Simulation summary

| Formula | System | Theory | Remark | Charge state of lowest formation energy over the whole Si band gap [e] |
|---|---|---|---|---|
| regular Hf atom (as a self-trapping site) near the interface of HfO2/nitrided SiO2 on Si(001) | 0.5 Å deep in a-SiO2 beyond interface no. 3 (second interface of SiO2 with HfO2), 2 N and 3 O around the site | HISS | one site in one model; shallow levels aren't counted | 0.00 |
| O interstitial near the Si(001) interface with SiO2 | bonded to 2 Si (charge +2) or 2 Si (charge -2), 0.4 Å into Si from interface 1 | HISS | one site in one model; shallow levels aren't counted; the defect moves or rebonds away from this site | 0.00 |